Simulation summary

Compound & Symmetry & System & Theory & Remark & Result \\
\hline
amorphous phase of In-Ga-Zn-O with 5:1:3 cation stoichiometry & - & O atom (bonded to 2 In and 2 Zn; 3.40 Å from the defect) at an O vacancy (charge 0; the missing O was bonded to 3 In and 1 Zn; nearest metals In at 1.7 Å, In at 1.8 Å, In at 2.7 Å, Zn at 2.7 Å and In at 3.6 Å) & r²SCAN & such values missed their lab check; a learned potential made the glass & quadrupole coupling C_Q of ¹⁷O -1.91 MHz; field-gradient asymmetry η 0.75 \\
InGaZnO$_4$ with an amorphous structure & - & O atom (neighbours Ga at 1.81 Å (which has 4 O), Ga at 1.82 Å (4 O), Zn at 1.96 Å (4 O)), defect-free, quenched sample 3, 1 eV broadening, energy scale calibrated to ZnO's measured peak & r²SCAN with half a core hole & not checked against measurements; a learned potential made the glass & peak cross-section of the O K-edge absorption (1st of 2 peaks) 1.07 Mb; peak cross-section of the O K-edge absorption (2nd of 2 peaks) 1.16 Mb \\
Al(CH$_3$)$_2$Br* → Al(CH$_3$)$_2$* + Br* on Al/Sc-terminated Al$_3$Sc(111) & - & - & r²SCAN+rVV10//rev-vdW-DF2 & this method puts whole depositions too far uphill & reaction energy (each species adsorbed separately) -0.29 eV \\
gaseous AlMe(NEt2) & - & name: (diethylamido)(methyl)aluminium & ωB97M-V//ωB97X-D3(BJ) & - & Al 3p share of the orbital emptied by vertical ionization 39 %; Al 3s share of the orbital emptied by vertical ionization 33 %; C 2p share of the orbital emptied by vertical ionization 12 %; share of the orbital emptied by vertical ionization that lies outside the free atoms' occupied shells 6 %; root-mean-square radius of the orbital emptied by vertical ionization 1.8 Å \\
the gas-phase dissociation FeOF⁻ → FeO + F⁻ & - & - & ωB97M-V//ωB97X-D3(BJ) & not checked against measurements & dissociation energy at 0 K 4.12 eV \\
freestanding (-111)-oriented monoclinic ZrO$_2$ (P21/c) thin film with a thickness of 6 cation layers & - & bare, doped with 1 La for Zr and 1 interstitial H per 44 Å² cell, dopants in the middle layers & PBEsol on r²SCAN+rVV10 geometries & not checked against measurements & solution energy (taking up hexagonal La2O3 and H2O and giving off monoclinic ZrO2) 0.672 eV per La; magnitude of the change on doping in the vacuum-level step 0.54 eV \\
third transition state in the aqueous cleavage of the Si-O bond of Si(OH)3-OB(OH)2 (a cluster model of borosilicate glass) by water & - & 3 further explicit waters, in pure water, associative path; at this point: Si-O breaks and H transfer & ωB97M-V/SMD//B3LYP-D4 & - & Si-O Wiberg bond order (bond to the leaving group) 0.40; intrinsic atomic orbital charge on the central Si 1.88 e; intrinsic atomic orbital charge on the leaving O -0.77 e \\
reaction Co(Me-amd)2* + H* → Co(Me-amd)* + HMe-amd* on Si-terminated CoSi2(111) & - & HMe-amd: N,N'-dimethylacetamidine, Me-amd: N,N'-dimethylacetamidinate & RPBE//rev-vdW-DF2 & - & activation barrier from the separately adsorbed reactants 0.77 eV \\
hexagonal La2O3 & P-3m1 & interstitial Ni & DD-RSH-CAM & a lower state may be missing; a charge may not be stable; a further charge may be stable; this method missed its lab check & lowest stable charge -2 e \\
wurtzite AlN with Ca on 8.33% of the cation sites and Si on 8.33% of the cation sites & - & (0001) film at -3% biaxial strain, one quasi-random Al40Ca4Si4N48 cell & HSE06 on r²SCAN+rVV10 geometries & this method missed its lab check & calculated band gap (counting any defect levels) 4.59 eV \\
gas-phase formation of MoO$_2$(HCOO)I and HI from MoO$_2$I$_2$ and HCOOH by protonolysis & - & - & PBE0-D3(BJ)//ωB97X-D3(BJ) & the same calculation in ωB97M-V missed its lab check on activation energies & activation enthalpy at 298 K (from separated reactants, singlet path) 47.9 kJ/mol \\
gaseous InCl(OEt) & - & name: chloro(ethoxo)indium & binary-encounter-Bethe (BEB) theory on Hartree-Fock orbitals with an ωB97M-V threshold & not checked against measurements & total electron-impact ionization cross section at 70 eV 13.6 Å²; total electron-impact ionization cross section at 100 eV 13.4 Å²; total electron-impact ionization cross section at 200 eV 11.0 Å²; total electron-impact ionization cross section at 500 eV 6.64 Å²; total electron-impact ionization cross section at 1000 eV 4.09 Å² \\
gaseous HfCl3 & - & 10 Pa in 100 Pa of N2 & unimolecular rate theory on r²SCAN-D4//PBE0-D3(BJ) & the same calculation in ωB97M-V missed its lab check on main-group rates & log10 of an upper bound on the total one-step unimolecular decomposition rate in s⁻¹ (100 °C) -58.2; log10 of an upper bound on the total one-step unimolecular decomposition rate in s⁻¹ (200 °C) -43.1; log10 of an upper bound on the total one-step unimolecular decomposition rate in s⁻¹ (300 °C) -33.3; log10 of an upper bound on the total one-step unimolecular decomposition rate in s⁻¹ (400 °C) -26.5 \\
(0001)-oriented wurtzite Al$_{0.67}$Sc$_{0.33}$N between shorted (110)-oriented tantalum electrodes & - & 8 cation planes thick, ordered alloy with zigzag chains of the rarer cation, bcc Ta strained to fit the film, single domain & HSE06 band edges on the r²SCAN+rVV10 line-up & this method missed its lab check; the electrode is strained by up to 5.2%; an interface reacted & electron barrier (interface that the polarization points away from) 1.21 eV; electron barrier (interface that the polarization points toward) 1.31 eV; hole barrier (interface that the polarization points away from) 3.02 eV; hole barrier (interface that the polarization points toward) 2.91 eV \\
gaseous Cu(OH) & - & name: hydroxocopper & PBE0-D3(BJ)//ωB97X-D3(BJ) & not checked against measurements & vertical ionization energy 9.18 eV; adiabatic ionization energy 9.14 eV; vertical electron affinity 0.99 eV; adiabatic electron affinity 1.02 eV; anion vertical detachment energy 1.10 eV \\
unpassivated, adsorbate-free Si(001) surface, 2×1 & - & reaction InCl3(g) → InCl2* + Cl* (dissociative adsorption; the two halves go to neighbouring atoms of two dimers in one row) at whichever two nearby dimer atoms give the lowest path (bare Si and bare Si), 2.36 nm² cell & r²SCAN+rVV10 & a state with two lone dangling bonds may have a lower, spin-polarized form; other bonds change too; the path was followed in a higher electronic state & zero-point correction to the reaction energy (from the separated reactants to the product) 0.05 eV \\